Compound, Space group, System, Method, Remark, Result
TaSi2 (tantalum silicide), "P3_212, #153", "Si-site Be (Be_{Si}), sublattice concentration 1/18", HSE06, -, substitution energy E_sub 0.5 eV
TiV2C2, Immm, "(010) surface, 8.0 Å film", HSE06, -, DOS within ~0.2 eV of EF 0.322 states/eV per atom
V2Fe3Si (vanadium iron silicide), "P6_3/mmc, #194", -, PBEsol, -, atomic volume 11 Å³ per atom
Fe3Al, I4/mmm, "Ga substituting for Al, 1 in 8", HSE06, "doubtful: the cells may be in different spin or electronic states, so their differences needn't come from the stated change", DOS within ~0.4 eV of EF 0.371 states/eV per atom; spin polarization P close to the Fermi level -35.03 %; net magnetic moment of the simulation cell (spin only) 64.8 Bohr magnetons; highest spin moment of any atom 2.925 Bohr magnetons
beta-Po, -, "(0001) face, 12.6 Å thin film", r2SCAN, doubtful, DOS within ~0.2 eV of EF 0.999 states/eV per atom
Ba-Cu-Ga compound BaCuGa2, "Cmcm, #63", -, MACE-MPA-0 (machine-learned potential), -, formation energy -0.3 eV atom⁻¹
Ru-Co-Ni-Al compound RuCo2Ni3Al6, "I4mm, #107", "neutral Ni vacancy (V_{Ni}) (site 2 of 3), simulation box of 24 atoms", r2SCAN, -, average outward displacement of the defect's nearest neighbors -0.009 Å; largest displacement of a host atom 0.044 Å
Sc2Te3 (scandium telluride), "R-3, #148", "(10-10) face, 8.1 Å thin film", LDA, -, EA 4.8 eV
Ca4FeO5 (calcium iron oxide), "I4/m, #87", "(001) face, 9.4 Å thin film", PBEsol+DMFT, -, largest long-lived d-shell local moment in the paramagnetic state 3.880 Bohr magnetons; maximum equal-time d-shell moment 3.896 Bohr magnetons
Fe2Ba3O5Te, "P4/mmm, #123", "O-site P (P_{O}) (site 2 of 2), sublattice concentration 1/15", r2SCAN, "not the ground state; doubtful: the cells may differ in a second way, such as a distortion that only some of them made, so their differences needn't come from the stated change", DOS within ~0.4 eV of EF 0.229 states/eV per atom; spin polarization P close to the Fermi level -41.86 %
HfCs2F4Cl2, "C2/m, #12", "Cl-site Se (Se_{Cl}), sublattice concentration 1/8", HSE12, -, theoretical maximum gap around the Fermi energy 3.453 eV; theoretical E_gap (HOMO-LUMO) 2.208 eV; net magnetic moment of the simulation cell (spin only) 1 Bohr magnetons; highest spin moment of any atom 0.541 Bohr magnetons
Co-Pd-Ni compound CoPd2Ni2, "I4/mmm, #139", "neutral Pd vacancy (V_{Pd}), simulation box of 25 atoms", PBEsol+DMFT, -, largest long-lived d-shell local moment in the paramagnetic state 1.865 Bohr magnetons; maximum equal-time d-shell moment 1.978 Bohr magnetons